{"compound": "wurtzite InAs", "space_group": "P63mc", "method": "DFT (r2SCAN)", "unit-cell edge length a [Å]": 4.310, "cell length c [Å]": 7.084, "density [g cm⁻³]": 5.529, "mean NN distance [Å]": 2.643, "average bond length from As to its 4 closest atoms [Å]": 2.645, "experimental value": "a = 4.274 Å (wurtzite); InAs (F-43m): density = 5.68 g/cm³ (300 K)"}
{"compound": "tetragonal Ti3NbC2N2", "space_group": "I4/mmm, #139", "method": "hybrid DFT (HSE06)", "E_form [eV atom⁻¹]": -1.4}
{"compound": "tetragonal ZrBaN2", "space_group": "I-42d, #122", "method": "DFT (PBEsol)", "c13 [GPa]": 72.63, "c33 [GPa]": 75.13, "c44 [GPa]": 37.89, "ν_H": 0.353, "polycrystalline longitudinal sound velocity [km/s]": 4.675, "v_t (polycrystal) [km/s]": 2.227}
{"compound": "orthorhombic Al5RhMoNb", "space_group": "Pmm2, #25", "method": "DFT (r2SCAN)", "electrical resistivity at 300 K [uOhm cm]": 98}